First-principles data

compound; space group; system; theory; volume [Å³ per atom]
NbCu; P2/m; -; HISS; 14.8
Ni2CuAl; Fm-3m; -; WC; 11.2
Ge5SSeTe3; Cm; +2% biaxial strain in the (001) plane; r2SCAN+SOC; 26.6
TiMoGeC3; P3m1; -; HSE; 12.5
Ru2Cu3; I4/mmm; -; LDA; 12.0
Cu2NiGeS4; I-4; -; r²SCAN; 17.5
Pt3RhCu2Al6; I4mm; -; PET-OMAD-S (machine-learned potential); 13.7
BeO2; Pa-3; +1% isotropic strain within the (001) plane; r2SCAN+D3(BJ)-ATM; 6.5
LiCuZn2; Immm; -; r2SCAN+SOC; 12.7
Mo2CuAl; I4/mmm; -; PET-OMAD-S (machine-learned potential); 14.2
MgZnCd2Te4; Amm2; -; GGA-PBEsol; 32.3
Zr2SSe2Te; P3m1; -; r2SCAN+D3(BJ); 26.1
ordered Sc0.5Al0.5N; P-4m2; -2% isotropic strain within the (001) plane; WC; 12.2
InPd2Cu; Fm-3m; -; LDA; 14.6
HgPb2Cl4; C2/m; -; vdW-DF3-opt2; 34.6
YInCu; I4mm; -; LDA; 19.5
TiMoCo6; P4/mmm; -; GGA-PBEsol; 11.0
SrBi2O4; C2/m; -; r2SCAN+D3(BJ); 17.9
La3AlO; Pm-3m; -; mBEEF; 25.2
BaAg2SiSe4; I-42m; -; HSE; 26.5
RhPtAl2; Pmmm; -; GGA-PBEsol; 13.7
NbV2N; C2/m; -; PET-OMat-S (machine-learned potential); 12.6
InGaPAs; Pmm2; -; PET-OMAD-S (machine-learned potential); 24.0
YScInN3; P3m1; -; LDA; 12.3